DFT results

With r²SCAN, we obtain for hexagonal Ge1 Ni2 Sb1 (P-6m2) (remark: doubtful) a near-Fermi-level density of states (DOS, window half-width ≈ 0.2 eV) of 0.483 states/eV per atom.
With GGA-PBEsol, we obtain for tetragonal Al1 Hf1 Se1 (P4/nmm) (remark: without LO-TO splitting) a highest-frequency Γ mode without LO–TO splitting of 403 cm⁻¹.
With GGA-PBEsol, we obtain for trigonal ordered MgSe$_{0.5}$Te$_{0.5}$ (P3m1) (ε$_{biax}$ = -0.5% in the (0001) plane) an elastic strain energy of 0.309 meV atom⁻¹ and a mean in-plane normal stress in the tension-positive convention of -0.328 GPa.
Calculations on L12 PdCu$_{3}$ (Pm-3m) (3 GPa) with GGA-PBEsol yield a near-Fermi-level density of states (DOS, window half-width ≈ 0.2 eV) of 0.379 states/eV per atom and a mean Fermi speed of 6.971 10⁵ m/s.
Calculations on tetragonal ordered In$_{0.2}$Ga$_{0.4}$Al$_{0.4}$P (I-4m2) with r2SCAN+D3(BJ)-ATM+SOC yield a harmonic mean of the directional hole effective masses of 0.324 m0.
Calculations on tetragonal F4 Lu1 S4 Sc3 (I4mm) with HSE yield a theoretical density of 5.029 g/cc, a ⟨d$_{NN}$⟩ of 2.450 Å, an a-axis length of 5.062 Å, a unit-cell edge length c of 13.25 Å, an average nearest-neighbor distance around Sc (CN = 4) of 2.334 Å and an average nearest-neighbor distance around Lu (CN = 4) of 2.342 Å.
Calculations on tetragonal Ag1 Ba2 (I4/mmm) with MACE-MPA-0 (machine-learned potential) (remark: without LO-TO splitting) yield a highest-frequency Γ mode without LO–TO splitting of 76 cm⁻¹.
Calculations on orthorhombic Cr1 Mo1 V3 (Cmcm) with GGA-PBEsol yield a near-Fermi-level density of states (DOS, window half-width ≈ 0.4 eV) of 1.120 states/eV per atom, a shear modulus (VRH average) of 48.34 GPa, a Young's modulus (Voigt–Reuss–Hill average) of 135.4 GPa, a Γ-point frequency of the computational cell's topmost phonon branch of 302.4 cm⁻¹, a mixing enthalpy with respect to I4/mmm V$_{3}$Cr$_{2}$ and I4/mmm V$_{3}$Mo$_{2}$ of 19.28 meV atom⁻¹ and a Poisson's ratio (Voigt–Reuss–Hill average) of 0.401.
With SCAN, we obtain for tetragonal As1 Li1 Sr1 (P4/nmm) (remark: doubtful: it includes the strain energy of another functional's geometry) an E$_{f}$ of -1.17 eV atom⁻¹.
Calculations on tetragonal Ni2 Ru1 W1 (I4/mmm) with DFT-LDA yield a cell volume per atom of 12.1 Å³ per atom.
Calculations on tetragonal In2 Ru3 Ta1 (P4/mmm) with HSE yield a near-Fermi-level density of states (DOS, window half-width ≈ 0.2 eV) of 0.260 states/eV per atom.
Calculations on rhombohedral C1 N2 Zn1 (R-3m) with GGA-PBEsol yield a bulk modulus K of 123 GPa.
With SCAN+rVV10, we obtain for CsBaBr3 (I4/mcm) a calculated minimum direct band gap of 4.749 eV.
With r²SCAN, we obtain for tetragonal Ag1 Ga2 Rh3 (P4/mmm) a near-Fermi-level density of states (DOS, window half-width ≈ 0.4 eV) of 0.443 states/eV per atom and a Γ-point frequency of the computational cell's topmost phonon branch of 254.8 cm⁻¹.
Calculations on Be3ZnS3Se (P3m1) with mTASK yield a harmonic mean of the directional hole effective masses of 0.578 m0.
Calculations on In6PSb5 (C222) with r²SCAN yield an a-axis length of 6.447 Å, a b of 19.31 Å, a unit-cell edge length c of 6.448 Å, a theoretical density of 5.497 g/cc, a ⟨d$_{NN}$⟩ of 2.735 Å and a shortest bond length from In to its first coordination sphere of 2.613 Å.